| Formula | Space group | Case | Method | Remark | Result |
|---|---|---|---|---|---|
| β-Si3N4 | P63/m | O on N's site, in its lowest form at each charge | HSE06 hybrid DFT | a doubtful state; not checked against measurements | formation energy change ΔE$_{form}$ at the VBM for defect charge -1 and a -1.5% hydrostatic change in cell volume 36 meV; formation energy change ΔE$_{form}$ at the VBM for defect charge -1 and a +1.5% hydrostatic change in cell volume -50 meV; change in defect formation energy at -2% biaxial strain in the (001) plane for charge state -1, with the Fermi level at the VBM 163 meV; change in defect formation energy at +2% biaxial strain in the (001) plane for charge state -1, with the Fermi level at the VBM -299 meV; ΔE$_{form}$ (-1% strain, uniaxial stress ∥ [100], q = -1, E$_F$ at VBM, most stable orientation) -35 meV; ΔE$_{form}$ (+1% strain, uniaxial stress ∥ [100], q = -1, E$_F$ at VBM, most stable orientation) -70 meV |
| the gas-phase reaction SiCl3(CH2CH2CH3) + Si(OH)2(OSiH3)2 → Si(OH)(OSiH3)2(OSiCl2(CH2CH2CH3)) + HCl | - | second reactant: a molecular model of a geminal silanol; surface modeled: silica | ωB97M-V//ωB97X-D3(BJ) | not checked against measurements; part of the path wasn't followed, so the barrier may be higher | Δ‡H at 298 K (singlet PES, referenced to separated reactants) 47.3 kJ mol⁻¹ |
| normal C-C bond near the interface between SiO$_2$ and the polar faces of 4H-SiC (model 4) | - | 1.1 Å into the 4H-SiC from interface 1, the Si face, (0001), of 4H-SiC against SiO2, total charge 0, reaction: C-C + NH3 → C-NH2 + H-C | r2SCAN meta-GGA | one path at one site in one model; not checked against measurements | energy of the initial state with respect to the neutral site plus free NH$_3$ 0.48 eV; transition-state energy relative to the isolated neutral site and gas-phase NH$_3$ 3.62 eV; final-state energy, E$_{FS}$, with the bare neutral site and NH$_3$ in the gas phase as the energy zero 1.81 eV |
| bare Ru(0001) | - | reaction [C6H15O3Si]* + Ru(tmm)(CO)3 → [C6H15O3Si]Ru(tmm)(CO)2* + CO (Ru(tmm)(CO)3 = tricarbonyl(trimethylenemethane)ruthenium) at a full inhibitor layer of trimethoxy(propyl)silane (bound by Si(nPr)(OMe)3 → SiC6H15O3* + ½ H2; 1.9 per nm²), 1.57 nm² cell | r²SCAN+rVV10 | not checked against measurements; an unconfirmed saddle | apparent activation energy relative to the separated reactants 1.41 eV; barrier height measured from the adsorbed state 1.96 eV |
| α-cristobalite SiO2(101) with 4.9 single silanols per nm² | - | reaction O-SiMe3* + Si2Cl6 → O-Si(SiCl3)Cl2* + SiMe3Cl (inhibitor's displacement; following O-H* + SiMe3(NMe2) → O-SiMe3* + HNMe2; the grafted Si is bonded to one O of the surface; SiCl3 = trichlorosilyl), 1.63 nm² cell | transition-state theory on r²SCAN+rVV10 | not checked against measurements | common logarithm of the rate constant in s⁻¹ for the adsorbed reactant to cross the barrier at 100 °C -28.9; common logarithm of the rate constant in s⁻¹ for the adsorbed reactant to cross the barrier at 200 °C -20.6; common logarithm of the rate constant in s⁻¹ for the adsorbed reactant to cross the barrier at 300 °C -15.3; common logarithm of the rate constant in s⁻¹ for the adsorbed reactant to cross the barrier at 400 °C -11.5 |
| Ce-doped polar orthorhombic ZrO$_2$ (Pca2₁) with Ce on 6.25% of cation sites | - | biaxially strained (-3%) (111) film, single Zr$_{30}$Ce$_2$O$_{64}$ SQS, coherent polarization reversal by exchange of the polar and nonpolar spacer layers | DFT-LDA | the same calculation in r2SCAN+rVV10 missed its lab check; real films switch at far lower fields | intrinsic coercive field from the maximum slope of the switching path, forward 10.0 MV/cm; intrinsic coercive field for backward switching, from the steepest slope of the energy path 10.0 MV/cm |
| clean (110)-oriented NiAl surface | - | surface Al atom (bonded to 6 Ni and 4 Al, and to O of the adsorbate; 0.1 Å above the adsorbate-free surface's top heavy atom) beside intact adsorbed H2O2, areal coverage of 1.08 per square nanometer | r²SCAN ΔSCF on r²SCAN+rVV10 geometries | its lab check passed, but had no case like this; its calibration, in a metal, may not carry over; at best metastable, as a reacted form is lower | Al 2p3/2 binding energy (referenced to the Fermi level, calibrated to one measured line) 72.75 eV |
| SiClF2 adsorbed on Si-terminated ZrSi2(021) (axes c < a < b) | - | - | r²SCAN+rVV10//rev-vdW-DF2 | the same calculation in rev-vdW-DF2 missed its lab check | formation energy relative to HF(g), SiH$_4$(g), HCl(g) and H$_2$(g) -4.58 eV |